First-principles data

[rev-vdW-DF2] SiH3 adsorbed on Si-terminated tetragonal MoSi2(112) precovered with 3.6 (Cp) per nm², surface cell area 1.65 nm² (remark: the layer rearranges into a higher form than its reference, and a lower one may exist; the search may have missed a lower arrangement of the layer): minimum Si(ads)-Si(surf) bond distance = 2.46 Å, d(Si_ads–Mo_surf), shortest = 2.50 Å, d(H_ads–Si_surf), shortest = 1.67 Å, largest Si-H bond length inside the adsorbate = 1.74 Å